| Compound | Symmetry | Case | Method | Remark | Result |
|---|---|---|---|---|---|
| ZrN | Fm-3m | substrate-free layer, 0.92 nm thick, parallel to the (100) plane, 4 atomic layers, 300 K, current along [011] | RPBE on rescaled r²SCAN geometries | not checked against measurements | Sharvin conductance per width GSh/W at a Fermi-level offset of -0.2 eV 10.9 G₀/nm; Sharvin conductance per width GSh/W at a Fermi-level offset of -0.1 eV 12.0 G₀/nm; Sharvin conductance per width GSh/W at a Fermi-level offset of +0.1 eV 13.3 G₀/nm; Sharvin conductance per width GSh/W at a Fermi-level offset of +0.2 eV 14.3 G₀/nm |
| CuAl2 | I4/mcm | free-standing 3.96 nm thick (110) film, 37 atomic layers, both faces Al-terminated and cut 1.35 Å above the next Al layer, 300 K, current along [1-1-1] | DFT (r2SCAN) | not checked against measurements | conductance per unit width in the ballistic limit 39.1 G₀/nm; Sharvin conductance per unit area 0.766 ×10¹⁵ S/m²; Sharvin conductance per unit area relative to the bulk value 0.802; bulk-normalized conductivity (CRTA, same τ as bulk) 0.643 |
| MoP | P-6m2 | substrate-free layer, 0.49 nm thick, parallel to the (11-20) plane, 3 atomic layers, 300 K, current along [1-100] | RPBE on rescaled r²SCAN geometries | not checked against measurements | conductance per unit width in the ballistic limit 2.27 G₀/nm; Sharvin conductance per unit area 0.360 ×10¹⁵ S/m²; Sharvin conductance per unit area relative to the bulk value 0.602; bulk-normalized conductivity (CRTA, same τ as bulk) 0.348 |
| Ru | P6_3/mmc | substrate-free layer, 1.76 nm thick, parallel to the (11-20) plane, 13 atomic layers, 300 K, current along [1-100] | PBEsol on rescaled r²SCAN geometries | not checked against measurements; functionals differ widely on its moments | conductance per unit width in the ballistic limit 16.9 G₀/nm; Sharvin conductance per unit area 0.749 ×10¹⁵ S/m²; Sharvin conductance per unit area relative to the bulk value 0.528; bulk-normalized conductivity (CRTA, same τ as bulk) 0.237 |
| PtAl | P2_13 | substrate-free layer, 1.03 nm thick, parallel to the (110) plane, 18 atomic layers, both faces Al-terminated and cut 0.65 Å above the next Al/Pt layer, 300 K, current along [001] | RPBE on rescaled r²SCAN geometries | not checked against measurements | conductance per unit width in the ballistic limit 4.97 G₀/nm; Sharvin conductance per unit area 0.367 ×10¹⁵ S/m²; Sharvin conductance per unit area relative to the bulk value 1.58; bulk-normalized conductivity (CRTA, same τ as bulk) 1.25 |
| CoSi2 | Fm-3m | free-standing 0.61 nm thick (111) film, 6 atomic layers, both faces Si-terminated and cut 0.77 Å above the next Co layer, with 8.2 Cl atoms/nm² adsorbed in an ordered layer on the top face, 300 K, current along [10-1] | DFT (r2SCAN) | not checked against measurements | conductance per unit width in the ballistic limit 4.04 G₀/nm; Sharvin conductance per unit area 0.510 ×10¹⁵ S/m²; Sharvin conductance per unit area relative to the bulk value 0.639; bulk-normalized conductivity (CRTA, same τ as bulk) 0.617; ballistic conductance normalized to the clean-film value in the same crystallographic direction 0.480 |
| NbAs | I4_1md | substrate-free layer, 1.77 nm thick, parallel to the (001) plane, 12 atomic layers, unlike faces with the top one Nb-terminated, with 8.3 O atoms/nm² adsorbed in an ordered layer on the top face, 300 K, current along the more conductive in-plane <100> axis | DFT (r2SCAN) | not checked against measurements | conductance per unit width in the ballistic limit 5.34 G₀/nm; Sharvin conductance per unit area 0.234 ×10¹⁵ S/m²; Sharvin conductance per unit area relative to the bulk value 4.64; bulk-normalized conductivity (CRTA, same τ as bulk) 4.20 |
| Cu | Fm-3m | substrate-free layer, 0.72 nm thick, parallel to the (100) plane, 4 atomic layers, with 7.8 F atoms/nm² adsorbed in an ordered layer on the top face, 300 K, current along [001] | PBEsol on rescaled r²SCAN geometries | not checked against measurements | Sharvin conductance per width GSh/W at a Fermi-level offset of -0.2 eV 6.95 G₀/nm; Sharvin conductance per width GSh/W at a Fermi-level offset of -0.1 eV 6.72 G₀/nm; Sharvin conductance per width GSh/W at a Fermi-level offset of +0.1 eV 5.25 G₀/nm; Sharvin conductance per width GSh/W at a Fermi-level offset of +0.2 eV 4.83 G₀/nm |
| Cu3Al | Pmmn | substrate-free layer, 0.21 nm thick, parallel to the (100) plane, with the a axis shorter than b, 1 atomic layer, 300 K, current along [001] | DFT (r2SCAN) | not checked against measurements | conductance per unit width in the ballistic limit 4.12 G₀/nm; Sharvin conductance per unit area 1.53 ×10¹⁵ S/m²; Sharvin conductance per unit area relative to the bulk value 1.62; bulk-normalized conductivity (CRTA, same τ as bulk) 1.91 |
| NiAl | Pm-3m | substrate-free layer, 0.72 nm thick, parallel to the (100) plane, 5 atomic layers, both faces Al-terminated, with 6.1 O atoms/nm² adsorbed in an ordered layer on the top face, 300 K, current along [011] | DFT (r2SCAN) | not checked against measurements | Sharvin conductance per width GSh/W at a Fermi-level offset of -0.2 eV 7.53 G₀/nm; Sharvin conductance per width GSh/W at a Fermi-level offset of -0.1 eV 7.76 G₀/nm; Sharvin conductance per width GSh/W at a Fermi-level offset of +0.1 eV 8.82 G₀/nm; Sharvin conductance per width GSh/W at a Fermi-level offset of +0.2 eV 8.94 G₀/nm |
| Pt | Fm-3m | free-standing 0.69 nm thick (110) film, 5 atomic layers, 300 K, current along [1-10] | DFT (PBEsol) | not checked against measurements | Sharvin conductance per width GSh/W at a Fermi-level offset of -0.2 eV 15.2 G₀/nm; Sharvin conductance per width GSh/W at a Fermi-level offset of -0.1 eV 16.3 G₀/nm; Sharvin conductance per width GSh/W at a Fermi-level offset of +0.1 eV 16.8 G₀/nm; Sharvin conductance per width GSh/W at a Fermi-level offset of +0.2 eV 15.9 G₀/nm |
| Nb | Im-3m | substrate-free layer, 3.05 nm thick, parallel to the (110) plane, 13 atomic layers, 300 K, current along [1-1-1] | PBEsol + non-self-consistent spin-orbit coupling on rescaled r²SCAN geometries | not checked against measurements | conductance per unit width in the ballistic limit 57.9 G₀/nm; Sharvin conductance per unit area 1.49 ×10¹⁵ S/m²; Sharvin conductance per unit area relative to the bulk value 0.775; bulk-normalized conductivity (CRTA, same τ as bulk) 0.649 |